Calculated properties

| compound | theory | remark | Allen-Feldman thermal conductivity at 300 K [W/(m K)] | thermal diffusivity at 300 K [mm²/s] |
|---|---|---|---|---|
| amorphous SiTeS (atomic ratio Si:Te:S = 8:52:40) | r2SCAN+rVV10 | a learned potential made the glass; this method failed its lab check; its conductivities tend to be low | 0.137 | 0.113 |
| amorphous SbTeS (atomic ratio Sb:Te:S = 7:79:14) | r2SCAN+rVV10 | a learned potential made the glass; this method failed its lab check; its conductivities tend to be low | 0.147 | 0.126 |
| amorphous Ge11Se81Te8 | r2SCAN+rVV10 | a learned potential made the glass; this method failed its lab check; its conductivities tend to be low | 0.131 | 0.103 |
| amorphous Nb73La20Si7 oxide | r2SCAN+rVV10 | a learned potential made the glass; this method failed its lab check; its conductivities tend to be low | 0.732 | 0.341 |